Calculated properties

We ran DFT (r2SCAN) on cubic TiRhGe (F4̄3m, #216) and found that its density is 7.27 g/cm³, its energy above competing phases is 135 meV/atom, its cohesive energy is 5.37 eV/atom and its states at Fermi level is 1.02 per eV per atom. When cubic Mn₃OsN (Pm3̄m, #221) is calculated with DFT (r2SCAN), the density is 10.27 g/cm³, the cohesive energy is 4.75 eV/atom and the states at Fermi level is 0.658 per eV per atom.